First-principles data

With transition-state theory on HSE06-D3(BJ)//r²SCAN+rVV10, we obtain for the etch step (*O)3Si(NH2) + HCl(g) → (*O)2SiCl(NH2) + *OH (HCl breaking the Si-O back bond) on (101) surface of α-cristobalite SiO2 with a single-silanol density of 4.9 nm⁻² (supercell cross-section 1.63 nm²) (remark: r2SCAN+rVV10 missed its lab check on barriers; a higher saddle may lie on the way; a proton is already shared or passed in the adsorbed state) a log base 10 of the per-second reaction rate constant of the adsorbed species at 25 °C of -20.4, a log base 10 of the per-second reaction rate constant of the adsorbed species at 250 °C of -6.2 and a log base 10 of the per-second reaction rate constant of the adsorbed species at 600 °C of 1.5.